First-principles data

crystal & symmetry & case & theory & E_form at the VBM (q = 0) [eV] & E_form at the VBM (q = -1) [eV] \\
\hline
monoclinic copper gallium aluminum selenide Cu3GaAl2Se6 & No. 5 & vacant copper site, Wyckoff site 2b, x = 0, y = 0.25, z = 0.5, growth conditions minimizing the defect formation energy & r²SCAN with HSE06 band edges & 0.48 & 0.56 \\